Simulation summary

Crystal & Space group & Case & Theory & Remark & Result \\
\hline
wurtzite AlN & P6$_{3}$mc & O-Zr pair ($\mathrm{O_{N}}$–$\mathrm{Zr_{Al}}$), charge state -2 & r2SCAN meta-GGA & - & N Bader charge (one atom, 3.8 Å from the defect center) -2.40 e; Al Bader charge (one atom, 4.7 Å from the defect center) 2.39 e \\
O-covered Mo(110) (0.50 ML, threefold sites, 2×1) & - & N atom (in C9H24HfN3; bonded to 2 C and Hf; one of 2 alike) of reacted Hf(NEtMe)4 (split into C9H24HfN3 (on Mo and O) and C3H8N (on Mo)), surface coverage 0.55 nm⁻² & r2SCAN on r2SCAN+rVV10 geometries & other products may be lower & Bader charge on N in the ground state -1.30 e; QTAIM charge of N in the presence of the core hole, including the hole's charge -1.20 e; adsorbate's uptake of Bader electrons in response to core ionisation (overstates the charge transfer) 0.45; CLS_max − CLS_min for N 1s over like atoms (initial state) 0.09 eV \\
hydroxylated monoclinic HfO2(-111), with 2.3 terminal OH and 2.3 bridging OH per nm² & - & N atom (in C4H12N2Sb; bonded to 2 C and Sb, and to Hf of the surface; one of 2 alike) of the adsorbed product of the step O-H* + Sb(NMe2)3 → O-Sb(NMe2)2* + HNMe2, coverage 0.76 per nm² & r2SCAN on r2SCAN+rVV10 geometries & the product may have lower forms; less sure, as electrons probably drifted into a level that the hole pulls down & QTAIM charge of N in the presence of the core hole, including the hole's charge -1.19 e; adsorbate's uptake of Bader electrons in response to core ionisation (overstates the charge transfer) 0.22 \\
amorphous InGaZnO4 with 6.9 OH per nm² & - & N atom (in C4H13N2OZr; bonded to 2 C and Zr) of the adsorbed product of the step O-Zr(NMe2)3* + H2O → O-Zr(NMe2)2(OH)* + HNMe2 (earlier: Zr(NMe2)4 binds at O-H and loses NMe2 as HNMe2), coverage 0.86 per nm² & r2SCAN on r2SCAN+rVV10 geometries & one small patch, and a learned potential made the glass; the surface is metastable, as it has a lower form; the product may have lower forms & Bader charge on N in the ground state -1.31 e; QTAIM charge of N in the presence of the core hole, including the hole's charge -1.22 e; adsorbate's uptake of Bader electrons in response to core ionisation (overstates the charge transfer) 0.20 \\
bare Ge(100), with buckled dimers (p(2×2)) & - & N atom (in C6H18HfN3; bonded to 2 C and Hf) of the adsorbed product of the step Hf(NMe2)3* → Hf(NMe2)2* + NMe2* (earlier: Hf(NMe2)4 dissociates at its bond to NMe2), coverage 0.78 per nm² & r2SCAN on r2SCAN+rVV10 geometries & the product may have lower forms; less sure, as electrons probably drifted into a level that the hole pulls down & QTAIM charge of N in the presence of the core hole, including the hole's charge -1.20 e; adsorbate's uptake of Bader electrons in response to core ionisation (overstates the charge transfer) 0.40 \\